DFT results

[r²SCAN+rVV10] Ni3Bi2Te2 [C2/m]: monolayer thickness between outermost atomic centers = 4.26 Å, centre-to-centre layer separation in the crystal = 6.96 Å, d_min (interlayer, atom to atom) = 3.81 Å
[r²SCAN+rVV10] In4SeS3 [#31]: monolayer thickness between outermost atomic centers = 6.55 Å, centre-to-centre layer separation in the crystal = 9.60 Å, d_min (interlayer, atom to atom) = 3.79 Å
[r²SCAN+rVV10] palladium disulfide (PdS2) [#14]: monolayer thickness between outermost atomic centers = 1.29 Å, centre-to-centre layer separation in the crystal = 3.80 Å, d_min (interlayer, atom to atom) = 3.35 Å
[r²SCAN+rVV10] ScSiSe3 [#148]: monolayer thickness between outermost atomic centers = 3.43 Å, layer strain upon isolation from the bulk = 0.0 %, centre-to-centre layer separation in the crystal = 6.66 Å, d_min (interlayer, atom to atom) = 3.88 Å
[r²SCAN+rVV10] TiZrS4 [#12]: monolayer thickness between outermost atomic centers = 2.89 Å, layer strain upon isolation from the bulk = 0.0 %, centre-to-centre layer separation in the crystal = 5.80 Å, d_min (interlayer, atom to atom) = 3.53 Å
[r²SCAN+rVV10] cerium(IV) bromide (CeBr4) [#12]: monolayer thickness between outermost atomic centers = 5.01 Å, centre-to-centre layer separation in the crystal = 6.92 Å, d_min (interlayer, atom to atom) = 3.74 Å
[r²SCAN+rVV10] Hg2FrF7 [#65]: monolayer thickness between outermost atomic centers = 4.76 Å, centre-to-centre layer separation in the crystal = 6.51 Å, d_min (interlayer, atom to atom) = 2.54 Å
[r²SCAN+rVV10] TiCrTe4 [#10]: monolayer thickness between outermost atomic centers = 3.46 Å, centre-to-centre layer separation in the crystal = 6.81 Å, d_min (interlayer, atom to atom) = 3.99 Å
[r²SCAN+rVV10] V2Se [#129]: monolayer thickness between outermost atomic centers = 6.67 Å, layer strain upon isolation from the bulk = 0.0 %, centre-to-centre layer separation in the crystal = 9.66 Å, d_min (interlayer, atom to atom) = 3.74 Å
[r²SCAN+rVV10] AgHgBr3 [Cmc21]: monolayer thickness between outermost atomic centers = 7.32 Å, centre-to-centre layer separation in the crystal = 9.91 Å, d_min (interlayer, atom to atom) = 3.81 Å
[r²SCAN+rVV10] Sr7CaN3 [P3m1]: monolayer thickness between outermost atomic centers = 2.92 Å, layer strain upon isolation from the bulk = 0.2 %, centre-to-centre layer separation in the crystal = 6.77 Å, d_min (interlayer, atom to atom) = 4.45 Å
[r²SCAN+U+rVV10] MnGeCl4 [#12]: monolayer thickness between outermost atomic centers = 2.90 Å, centre-to-centre layer separation in the crystal = 5.80 Å, d_min (interlayer, atom to atom) = 3.68 Å